DFT (r2SCAN) gives CuNiCo4Se8 (space group F-43m, cubic) an imaginary part of the interband dielectric function at 3 eV of 11 and an imaginary part of the interband dielectric function at 5 eV of 4.5.